Computed values

Within r2SCAN+rVV10, the (100) Ti₃SnH surface (space group Pm3̄m) is found to have a surface formation energy of 1.86 J m⁻².

HS–Si–O–Si–NH2 dimers at +0.5% strain was studied in DFT-PBE, where its strain and steric energy equals 0.06 eV per dimer.

Within r2SCAN+D4, GeTe (space group Pmn2₁) is found to have a crystal density of 5.93 g/cm3 and a formation energy ΔEcp relative to the most competing phases of 26 meV/atom. When GeTe (R3m) is measured, the density is 6.14 g/cm³.

Within DFT-r2SCAN, TaON (space group P2₁3) is found to have a ΔEf of -1.83 eV atom⁻¹.

Within r2SCAN+rVV10, LaZrGe (space group I4/mmm) is found to have an atomic volume of 25.7 Å³ per atom.

Within r2SCAN+rVV10, the (110) surface of BaPb3 (space group Pm-3m) is found to have a vacuum work function of 3.32 eV.

Within r2SCAN+D4, the (001) LuTeBr surface (space group Pmmn) is found to have a surface formation energy of 0.08 J m⁻².

Within DFT-r2SCAN, the (001) La₂ScRh₃ surface (space group Immm) is found to have a surface formation energy of 0.58 J m⁻².

the (201) Pd₆P surface (space group P4/mmm) was studied in DFT-r2SCAN, where its surface formation energy equals 1.55 J m⁻².

La3Al (space group Pm-3m) was studied in DFT-PBE, where its magnetic moment per atom equals 0.00 μ_B/atom.

Within DFT-r2SCAN, the (110) Zr₂Al₅Sn surface (space group P4/mmm) is found to have a vacuum work function of 4.14 eV.

TaO(PO₄) (space group P4/nmm) was studied in DFT-PBEsol, where its magnetic moment per atom equals 0.00 μ_B/atom.